crystal & symmetry & case & method & remark & solute-vacancy binding energy (positive if they attract) [eV] \\
\hline
tantalum diboride & #191 & gold diffusion via vacancies, occupying the Ta lattice site, associated with a missing Ta atom & r²SCAN & not checked against measurements; the ideal crystal is unstable in this method & 1.18 \\
Ti3SiC2 & P63/mmc & Pd migration by the vacancy mechanism, on Si's site, paired with a vacancy of Si & RPBE on r2SCAN geometries & not checked against measurements & -0.02 \\